formula  space group  theory  remark  result
C5 Nb6 S1  P-31m  PBEsol  -  volume 11.7 Å³ per atom
iron magnesium selenide FeMgSe  P-3m1  HSE06+D3(BJ)  -  density of states within about 0.2 eV of the Fermi level 0.233 states/eV per atom; spin polarisation near the Fermi level -30.88 %; largest spin moment on one atom 2.987 μB
SrAg2GeS3Se  P21  PET-OMat-S (machine-learned potential)  -  formation energy -0.73 eV per atom
intermetallic Nb5WCr4  P4/mmm  PET-OMat-S (machine-learned potential)  without LO-TO splitting  highest zone-center phonon 270 cm⁻¹